Calculations on a sheet of BiSbSe3 with DFT (PBE) (remark: doubtful) yield an IP of 5.68 eV.
With DFT (PBEsol), we obtain for an atomically thin sheet of WSSe (biaxial strain ε∥ = +1.6%) (remark: doubtful) an IP of 5.80 eV.
Calculations on an atomically thin sheet of HfZrSnSe₆ (lattice parameters set to HfZrTiSe₆ values) with hybrid DFT (HSE06) yield an IP of 6.05 eV.
With AM05, we obtain for an atomically thin sheet of ordered MoS₁.₅Se₀.₅ (remark: doubtful) an IP of 5.63 eV.
With DFT-LDA, we obtain for an atomically thin sheet of MoTe₂ (biaxial strain ε∥ = -2.4%) an IP of 4.97 eV.
With rSCAN, we obtain for a sheet of HfZrSe4 (+1% biaxial strain in its plane) an IP of 5.95 eV.
Calculations on an atomically thin sheet of Hf₃SSe₃Te₂ with hybrid DFT (HSE06) (remark: doubtful: this k-mesh is coarse for a metal) yield an IP of 5.27 eV.
Calculations on an atomically thin sheet of CaH₄ZnO₄ with HSE03 yield an IP of 5.47 eV.
With DFT (PBEsol), we obtain for an atomically thin sheet of BiInSeTe₂ (remark: doubtful) an IP of 5.08 eV.
Calculations on an atomically thin sheet of MoSeTe with DFT (r2SCAN) yield an IP of 5.19 eV.
Calculations on an atomically thin sheet of Bi₂STe₂ with PBE+D3 (remark: doubtful) yield an IP of 6.17 eV.
With DFT (PBE), we obtain for an atomically thin sheet of GeS an IP of 5.06 eV.
With hybrid DFT (HSE06), we obtain for an atomically thin sheet of ordered GeS₀.₅Se₀.₅ an IP of 4.46 eV.
Calculations on an atomically thin sheet of ordered HfSe₁.₅S₀.₅ (uniaxial ε = +0.8% along the shortest lattice translation) with DFT (PBEsol) yield an IP of 5.62 eV.
With r2SCAN+SOC, we obtain for an atomically thin sheet of YTe₂I₂ an IP of 5.76 eV.
Calculations on an atomically thin sheet of BiInBr₆ (biaxial strain ε∥ = +4.8%) with DFT-LDA yield an IP of 7.14 eV.
With hybrid DFT (HSE06), we obtain for an atomically thin sheet of PbCdBr₄ (biaxial strain ε∥ = +0.5%) an IP of 7.36 eV.
Calculations on an atomically thin sheet of Bi₂GaSbTe₆ with PW91 yield an IP of 5.19 eV.
Calculations on an atomically thin sheet of ordered InTe₀.₅Se₀.₅ with DFT (r2SCAN) (remark: doubtful) yield an IP of 5.67 eV.
Calculations on an atomically thin sheet of ZnGeCl₆ (lattice parameters set to ZnGeBr₆ values) with DFT (PBEsol) yield an IP of 7.84 eV.
Calculations on an atomically thin sheet of Ge₃Si₃P₄As₂ (biaxial strain ε∥ = +2%) with r2SCAN+D3(BJ) (remark: doubtful) yield an IP of 5.85 eV.
Calculations on an atomically thin sheet of MoO₃ (biaxial strain ε∥ = +0.75%) with DFT (PBEsol) yield an IP of 8.53 eV.
Calculations on a sheet of SnSe2 (+2.4% uniaxial strain in its plane, at right angles to a shortest lattice vector) with WC yield an IP of 5.98 eV.
Calculations on a sheet of Sn4S2SeTe (on the lattice of Ge4S2SeTe) with SCAN (remark: doubtful: it relaxed to a cell whose proportions differ from the given one's by over 8%) yield an IP of 4.15 eV.
With DFT (PBEsol), we obtain for an atomically thin sheet of ordered InSe₀.₅S₀.₅ (biaxial strain ε∥ = -2%) (remark: doubtful) an IP of 6.35 eV.
Calculations on an atomically thin sheet of CdPb₃O₄ (biaxial strain ε∥ = +0.8%) with DFT (PBEsol) yield an IP of 3.98 eV.
Calculations on an atomically thin sheet of TiSSe (lattice parameters set to ZrSSe values) with DFT (PBEsol) yield an IP of 5.86 eV.
Calculations on an atomically thin sheet of WV₂MoO₁₀ with rev-vdW-DF2 yield an IP of 5.81 eV.
With DFT-LDA, we obtain for a sheet of WMoS4 (+1% biaxial strain in its plane) an IP of 6.09 eV.
With DFT (PBEsol), we obtain for an atomically thin sheet of ordered In₀.₅Ga₀.₅Se (remark: doubtful) an IP of 6.07 eV.
Calculations on an atomically thin sheet of CoCl₂ (biaxial strain ε∥ = +3.6%) with hybrid DFT (HSE06) yield an IP of 8.37 eV.
Calculations on a sheet of YSb3Te6 with DFT (PBEsol) (remark: doubtful) yield an IP of 5.35 eV.